Computed values

freestanding (100)-oriented antipolar Pbca Hf0.5Zr0.5O2 thin film with a thickness of 6 cation layers, indices for lattice parameters 10.0, 5.2 and 5.1 Å, cation planes alternately Hf and Zr, ε_biaxial = +1.5%, pristine surfaces / r2SCAN on r2SCAN+rVV10 geometries (remark: not checked against measurements; it may have no barrier to the lower form; only metastable) / surface formation energy (mean of both faces, relative to the equally strained crystal): 1.89 J m-2 / relative energy (unstrained monoclinic P21/c bulk taken as zero): 592.6 meV per cation / magnitude of the vacuum-level step across the film: 0.00 eV